NiFeV6 (Pm-3, #200), Cr incorporated on the Fe sublattice, 1 in every 4 substituted
functional: GGA-PBE
density of states within about 0.4 eV of the Fermi level: 1.067 states/eV per atom

Ga3In3Se2Te4 (Cm, #8)
functional: r2SCAN+rVV10
theoretical widest gap near the Fermi level: 0.912 eV
theoretical gap between filled and empty levels: 0.912 eV

Zn2CdTe3 (P6_3mc, #186), In incorporated on the Zn sublattice (site 1 of 2), 1 in every 12 substituted
functional: r2SCAN+D3(BJ)-ATM
remark: doubtful: it includes the strain energy of another functional's geometry
substitution energy: 1.08 eV

SiGe (Cm), neutral Si-on-Ge antisite (site 4 of 6), 36-atom cell
functional: GGA-PBEsol
mean outward shift of the defect site's first shell of neighbours: -0.040 Å
largest shift of a host atom: 0.041 Å

Al3Ba3SiGe2 (R32, #155)
functional: PET-OMat-S (machine-learned potential)
volume: 28.5 Å³/atom

InAgTe2 (I-42d, #122), neutral antisite Te on the In sublattice, cell size N_atoms = 32
functional: r²SCAN
remark: doubtful
net spin moment of the cell: 0.250 μB
largest spin moment on one atom: 0.082 μB

rhombohedral Sb (R-3m), Pb substituting for Sb, 1 in 32
functional: GGA-PBEsol
substitution energy: 0.15 eV

AlB2N3 (I-4m2, #119), (100) face, 6.8 Å thick
functional: GGA-PBEsol
ionization energy: 5.39 eV

IrPtPd2Si4 (Pm), neutral O interstitial, 32-atom cell, from the pure elements
functional: r²SCAN
defect formation energy: -1.13 eV

CuPt-ordered InGaP2 (R3m), (11-20) surface, 8.0 Å film
functional: DFT-LDA
theoretical smallest direct gap: 1.452 eV
observed: bulk InGaP2 (CuPt-ordered, R3m): band gap = 1.8 eV (298 K, spontaneously ordered sample, approximate value)

NiFeSe2 (P-3m1, #164)
functional: MACE-MPA-0 (machine-learned potential)
lowest optical phonon at the zone centre (negative if imaginary): 33.55 cm⁻¹

Cd3Se2Te (Cmc2_1, #36), (110) face, 4.3 Å thick
functional: r²SCAN
mean distance to the nearest neighbour: 2.618 Å
distance between the film's outermost nuclei: 3.337 Å
shortest distance between two atoms: 2.587 Å

NiPtFeTa (P4mm, #99), Pd incorporated on the Pt sublattice, 25% Pd-doped
functional: r²SCAN
density of states within about 0.4 eV of the Fermi level: 0.849 states/eV per atom
spin polarisation near the Fermi level: -41.38 %
net spin moment of the cell: 15.83 μB
largest spin moment on one atom: 3.220 μB

Hf4CN3 (C2/m)
functional: r²SCAN
lattice constant a: 5.568 Å
lattice constant b: 3.216 Å
lattice constant c: 10.64 Å
density: 13.59 g/cm³
mean distance to the nearest neighbour: 2.259 Å
mean distance from Hf to its 6 nearest neighbours: 2.272 Å

Al2NiCo (P2_1, #4)
functional: PW91
density of states within about 0.2 eV of the Fermi level: 0.761 states/eV per atom

NiPtV (Pmmm, #47)
functional: GGA-PBEsol
density of states within about 0.4 eV of the Fermi level: 0.827 states/eV per atom